Calculated properties

According to r2SCAN, the cesium thallium niobium selenide CsTl2NbSe4 [I222, #23] has a r2SCAN gap without the coupling of 0.10 eV.
According to r2SCAN, the strontium gold phosphide Sr2AuP [Fm-3m, #225] has a r2SCAN gap without the coupling of 0.83 eV.